Simulation summary

manganese mononitride (space group P-1, no. 2) by r2SCAN + spin-orbit coupling => magnetic anisotropy constant K 0.49 MJ/m³, anisotropy energy E<sub>ani</sub> 0.070 meV per magnetic atom
NaPrO<sub>2</sub> (space group I4<sub>1</sub>/amd, no. 141), N<sub>O</sub> defect, in the growth regime where the defect forms most readily by r2SCAN with HSE06 band edges => charge-state +2 formation energy (E<sub>F</sub> at the VB maximum) -0.32 eV
vanadium sesquisulfide (space group P2<sub>1</sub>/m, no. 11) by r2SCAN + spin-orbit coupling => magnetic anisotropy constant K 0.063 MJ/m³, anisotropy energy E<sub>ani</sub> 0.017 meV per magnetic atom
BaLaAu<sub>2</sub>Sn<sub>2</sub> (space group P-3m1, no. 164), Mössbauer hyperfine parameters of 197Au by DFT-r2SCAN => quadrupole splitting ΔE<sub>Q</sub> of Au 3.50 mm/s, Au-site V<sub>zz</sub> 33.0 ×10²¹ V/m², asymmetry parameter of the electric field gradient at Au 0.00
amorphous HfO2, Rh on Hf's site, mean over sites, Fermi level at the valence band's top, against fcc Rh and hcp Hf by DFT-r2SCAN (remark: the same calculation in HSE06 failed its lab check; a learned potential made the glass) => ΔH<sub>f</sub> of the defect, charge state 0 9.53 eV, ΔH<sub>f</sub> of the defect, charge state -1 10.87 eV, ΔH<sub>f</sub> of the defect, charge state -2 13.40 eV, ΔH<sub>f</sub> of the defect, charge state -3 16.55 eV
SrFe2As2 (space group I4/mmm) by r2SCAN + spin-orbit coupling => magnetic anisotropy constant K 0.33 MJ/m³, anisotropy energy E<sub>ani</sub> 0.10 meV per magnetic atom
ordered InAs<sub>0.25</sub>P<sub>0.75</sub> (space group P-43m, no. 215), v<sub>In</sub> (q = 0) defect, In-rich growth conditions by r2SCAN+rVV10 (remark: ends as As on In's site beside a vacancy of As) => total magnetic moment change ΔM 0.9 Bohr magnetons
Co<sub>21</sub>B<sub>6</sub>Sb<sub>2</sub> (space group Fm-3m, no. 225) by DFT-r2SCAN => Re ε<sub>r</sub> at 633 nm wavelength -1.1
CaMg8Ir4 (space group I4/mmm) by DFT-r2SCAN => Ir quadrupolar coupling magnitude 871 MHz, Ir NQR frequency ν<sub>NQR</sub> (highest line) 436 MHz
NiRh4IrGa2 (space group P4/mmm) by DFT-r2SCAN => Ir-site V<sub>zz</sub> -7.56 ×10²¹ V/m², asymmetry parameter of the electric field gradient at Ir 0.00, Ir quadrupolar coupling magnitude 149 MHz, Ir NQR frequency ν<sub>NQR</sub> (highest line) 74.6 MHz
Rb3NaAu2As2 (space group Pm), 197Au Mössbauer spectrum by r2SCAN+rVV10 => quadrupole splitting ΔE<sub>Q</sub> of Au -5.44 mm/s, Au-site V<sub>zz</sub> -51.0 ×10²¹ V/m², asymmetry parameter of the electric field gradient at Au 0.19
barium zincate (space group P3<sub>1</sub>21, no. 152) by DFT-r2SCAN => effective mass of the hole polaron 17 m0
Ba<sub>2</sub>IrSi (space group P-3m1, no. 164), Mössbauer hyperfine parameters of 193Ir by DFT-r2SCAN => quadrupole splitting ΔE<sub>Q</sub> of Ir -4.31 mm/s, Ir-site V<sub>zz</sub> -28.0 ×10²¹ V/m², asymmetry parameter of the electric field gradient at Ir 0.00
Ba2LuSbO6 (space group Fm-3m), holes by HSE06 + spin-orbit coupling => thermopower S with 1e+18 carriers/cm³ at 900 K 864 μV K⁻¹, thermopower S with 1e+19 carriers/cm³ at 900 K 665 μV K⁻¹, thermopower S with 1e+20 carriers/cm³ at 900 K 467 μV K⁻¹, thermopower S with 1e+21 carriers/cm³ at 900 K 270 μV K⁻¹
AuTi<sub>3</sub>S<sub>6</sub> (space group R-3, no. 148) by DFT-r2SCAN => Au-site V<sub>zz</sub> -2.76 ×10²¹ V/m², asymmetry parameter of the electric field gradient at Au 0.00, Au quadrupolar coupling magnitude 36.4 MHz, Au NQR frequency ν<sub>NQR</sub> (highest line) 18.2 MHz
LaAuSb<sub>2</sub> (space group P4/nmm, no. 129) by r2SCAN + spin-orbit coupling (remark: The undoped crystal's own electrons and holes change the coefficient by 10 μV/K or more up to 10²¹ per cm³ at 300 K, up to 10²¹ at 600 K and up to 10²¹ at 900 K, and the second set's often at heavier doping and lower temperature too. Those values, of which some even have their sign reversed, hang on the overlap, and on giving electrons and holes the same relaxation time. r2SCAN can close a real gap. HSE06 gives these bands no gap) => Seebeck tensor component S<sub>aa</sub> at 300 K without doping -13 μV K⁻¹, Seebeck tensor component S<sub>aa</sub> at 600 K without doping -23 μV K⁻¹
Ti<sub>3</sub>GeO<sub>8</sub> (space group C222, no. 21), Ge<sub>i</sub> defect by r2SCAN with HSE06 band edges (remark: further charges may be stable) => trap depth E<sub>c</sub> − E<sub>t</sub> (4+/3+) 0.48 eV, trap depth E<sub>c</sub> − E<sub>t</sub> (3+/2+) 0.31 eV
SnTe<sub>3</sub>O<sub>8</sub> (space group Ia-3, no. 206), O<sub>i</sub> defect, in the growth regime where the defect forms most readily by r2SCAN with HSE06 band edges => charge-state +2 formation energy (E<sub>F</sub> at the VB maximum) -0.10 eV
C<sub>11</sub>H<sub>8</sub>Cl<sub>3</sub>HgN<sub>3</sub>O (space group P-1, no. 2) by r2SCAN+rVV10 => Hg-site V<sub>zz</sub> -34.6 ×10²¹ V/m², asymmetry parameter of the electric field gradient at Hg 0.36, Hg quadrupolar coupling magnitude 324 MHz, Hg NQR frequency ν<sub>NQR</sub> (highest line) 165 MHz, asymmetry parameter of the electric field gradient at O 0.11
vacancy-ordered double perovskite Cs2RhCl6 by r2SCAN+rVV10 => Bader volume averaged over Cs sites 34.4 Å³, Bader volume averaged over Rh sites 12.6 Å³, Bader volume averaged over Cl sites 29.0 Å³
Ti<sub>2</sub>MnIr<sub>2</sub>AgGa<sub>2</sub> (space group P-4m2, no. 115) by r2SCAN + spin-orbit coupling => magnetic anisotropy constant K -0.42 MJ/m³, anisotropy energy E<sub>ani</sub> -0.31 meV per magnetic atom
Sc<sub>8</sub>PtAu<sub>2</sub> (space group C2/m, no. 12) by DFT-r2SCAN => Pt-site V<sub>zz</sub> -8.26 ×10²¹ V/m², asymmetry parameter of the electric field gradient at Pt 0.97, Au-site V<sub>zz</sub> -18.7 ×10²¹ V/m², asymmetry parameter of the electric field gradient at Au 0.36, Au quadrupolar coupling magnitude 247 MHz, Au NQR frequency ν<sub>NQR</sub> (highest line) 126 MHz
BaGeSi<sub>3</sub>O<sub>9</sub> (space group P-6c2, no. 188), Pr<sub>Ba</sub> defect, in the growth regime where the defect forms most readily by r2SCAN with HSE06 band edges => charge-state +1 formation energy (E<sub>F</sub> at the VB maximum) -2.12 eV, charge-state 0 formation energy (E<sub>F</sub> at the VB maximum) 2.62 eV, charge-state -1 formation energy (E<sub>F</sub> at the VB maximum) 7.71 eV
K<sub>2</sub>CuIn<sub>3</sub>Se<sub>6</sub> (space group C2/c, no. 15), cell and ions relaxed in r2SCAN+rVV10 by G0W0 from r2SCAN, plus r2SCAN's shift by spin-orbit coupling => calculated lowest direct bandgap 2.06 eV